First-principles data

| Compound | Case | Functional | Remark | Result |
|---|---|---|---|---|
| low-density a-InGaZnO4 model with ρ = 4.75 g·cm⁻³ | O atom (bonded to 2 Ga and 1 Zn at 1.84 to 2.04 Å), quenched structure 2, no defects | LAK on r²SCAN geometries | such values missed their lab check; a learned potential made the glass | quadrupole coupling C_Q of ¹⁷O 5.10 MHz |
| amorphous phase of In-Ga-Zn-O with 5:1:3 cation stoichiometry | O atom (bonded to 1 Ga and 2 Zn at 1.82 to 1.95 Å), quenched structure 1, no defects | r2SCAN meta-GGA | such values missed their lab check; a learned potential made the glass | quadrupole coupling C_Q of ¹⁷O 4.48 MHz; field-gradient asymmetry η 0.67 |
| amorphous phase of In-Ga-Zn-O with 1:3:6 cation stoichiometry | O atom (neighbours Ga at 1.85 Å (which has 4 O), Zn at 2.01 Å (4 O), Zn at 2.04 Å (3 O), Zn at 2.29 Å (4 O); 3.11 Å from the defect) at an O vacancy (charge 0; the missing O was bonded to 1 In and 2 Zn; nearest metals Zn at 1.6 Å, Zn at 1.7 Å, In at 1.9 Å, Zn at 3.0 Å and Zn at 3.0 Å) | LAK on r²SCAN geometries | such values missed their lab check; a learned potential made the glass | quadrupole coupling C_Q of ¹⁷O 2.68 MHz; field-gradient asymmetry η 0.85 |
| amorphous In-Zn-O with In:Zn = 5:1 | O atom (bonded to 4 In at 2.11 to 2.32 Å), quenched structure 2, no defects | HSE06 on r²SCAN geometries | such values missed their lab check; a learned potential made the glass; the sign means little, as η is near 1 | quadrupole coupling C_Q of ¹⁷O -1.66 MHz |
| amorphous phase of In-Ga-Zn-O with 3:1:2 cation stoichiometry | O atom (bonded to 2 In and 1 Ga; 3.69 Å from the defect) at an O vacancy (charge +2; the missing O was bonded to 2 In and 2 Zn; nearest metals Zn at 2.1 Å, In at 2.4 Å, In at 2.5 Å, Zn at 2.5 Å and In at 3.2 Å) | LAK on r²SCAN geometries | such values missed their lab check; a learned potential made the glass | quadrupole coupling C_Q of ¹⁷O 5.09 MHz |
| amorphous phase of In-Ga-Zn-O with 2:3:1 cation stoichiometry | O atom (bonded to 2 In and 1 Ga; to 2 In and 2 Ga without the defect; 2.42 Å from the defect) at an O vacancy (charge +2; the missing O was bonded to 1 In and 2 Ga; nearest metals In at 2.2 Å, Ga at 2.2 Å, Ga at 2.3 Å, In at 3.4 Å and Zn at 3.4 Å) | r2SCAN meta-GGA | such values missed their lab check; a learned potential made the glass | quadrupole coupling C_Q of ¹⁷O 4.42 MHz; field-gradient asymmetry η 0.43 |
| amorphous In-Ga-Zn oxide (In:Ga:Zn = 2:1:1) | O atom (bonded to 3 In and 1 Ga; 2.99 Å from the defect) at an O vacancy (charge 0; the missing O was bonded to 4 In; nearest metals In at 1.7 Å, In at 1.9 Å, In at 2.4 Å, In at 2.7 Å and In at 3.6 Å) | LAK on r²SCAN geometries | such values missed their lab check; a learned potential made the glass | quadrupole coupling C_Q of ¹⁷O 3.87 MHz |
| amorphous In-Zn oxide (In:Zn = 1:2) | O atom (bonded to 3 In and 1 Zn; 2.71 Å from the defect) at an O vacancy holding one H (charge +1; as H on metal; the missing O was bonded to 4 In; nearest metals In at 1.9 Å, In at 2.2 Å, In at 2.5 Å, Zn at 2.9 Å and In at 2.9 Å) | LAK on r²SCAN geometries | such values missed their lab check; a learned potential made the glass | quadrupole coupling C_Q of ¹⁷O 2.85 MHz |